crystal & case & method & remark & result \\
\hline
neutral He atom interacting with a neutral Y atom in vacuum & lowest potential curve found, separated-atom asymptote set to zero & scalar-relativistic MP2 & not checked against measurements & interaction energy at a separation of 1.3 Å 7.390 eV; interaction energy at a separation of 1.4 Å 4.988 eV; interaction energy at a separation of 1.5 Å 3.371 eV; interaction energy at a separation of 1.6 Å 2.294 eV; interaction energy at a separation of 1.8 Å 1.163 eV; interaction energy at a separation of 2 Å 0.709 eV \\
neutral C atom interacting with a neutral N atom in vacuum & lowest potential curve found, separated-atom asymptote set to zero & scalar-relativistic ωB97M-V & not checked against measurements & interaction energy at a separation of 0.6 Å 67.68 eV; interaction energy at a separation of 0.7 Å 30.23 eV; interaction energy at a separation of 0.8 Å 9.881 eV; interaction energy at a separation of 0.9 Å -0.624 eV; interaction energy at a separation of 1 Å -5.569 eV \\
an isolated pair of neutral Cl and Pd atoms & lowest electronic state found, relative to the separate atoms & scalar-relativistic PBE0 & not checked against measurements & interaction energy at a separation of 2 Å -2.470 eV \\
isolated neutral Tl–Tl diatomic system & lowest potential curve found, separated-atom asymptote set to zero & scalar-relativistic r2SCAN & not checked against measurements; lacks spin-orbit coupling, which matters here & interaction energy at a separation of 2 Å 4.863 eV; interaction energy at a separation of 2.2 Å 1.238 eV; interaction energy at a separation of 2.4 Å -0.303 eV; interaction energy at a separation of 2.6 Å -0.895 eV \\
neutral Ar atom interacting with a neutral Mo atom in vacuum & lowest potential curve found, separated-atom asymptote set to zero & scalar-relativistic LDA & not checked against measurements & interaction energy at a separation of 3.25 Å -0.058 eV; interaction energy at a separation of 3.5 Å -0.060 eV \\
neutral Zn atom interacting with a neutral Ba atom in vacuum & lowest potential curve found, separated-atom asymptote set to zero & scalar-relativistic Hartree-Fock & not checked against measurements & interaction energy at a separation of 0.3 Å 9917.3 eV; interaction energy at a separation of 0.35 Å 6696.2 eV; interaction energy at a separation of 0.4 Å 4688.9 eV; interaction energy at a separation of 0.45 Å 3289.9 eV; interaction energy at a separation of 0.5 Å 2364.9 eV; interaction energy at a separation of 0.6 Å 1321.5 eV \\
an isolated pair of neutral Ar and Hg atoms & lowest electronic state found, relative to the separate atoms & scalar-relativistic PBE0 & not checked against measurements & interaction energy at a separation of 3.5 Å 0.028 eV \\
an isolated pair of neutral He and Ge atoms & lowest electronic state found, relative to the separate atoms & scalar-relativistic Hartree-Fock & not checked against measurements & interaction energy at a separation of 0.7 Å 55.57 eV; interaction energy at a separation of 0.8 Å 33.89 eV; interaction energy at a separation of 0.9 Å 20.90 eV; interaction energy at a separation of 1 Å 13.10 eV; interaction energy at a separation of 1.1 Å 8.386 eV; interaction energy at a separation of 1.2 Å 5.501 eV \\